{"formula": "Y3Mg3Pt2Au", "sg": "P-62m", "xc": "DFT (r2SCAN)", "mean Bader basin volume (Y) [Å³]": 16.5, "mean Bader basin volume (Mg) [Å³]": 7.4, "mean Bader basin volume (Pt) [Å³]": 39.5, "mean Bader basin volume (Au) [Å³]": 43.9}
{"formula": "indium vanadate-V", "xc": "DFT (r2SCAN)", "hole mass (at 7° from a) [m_e]": 0.79, "hole mass (at 7° from the normal to the ab plane) [m_e]": 2.6, "hole mass (along b) [m_e]": 6.0}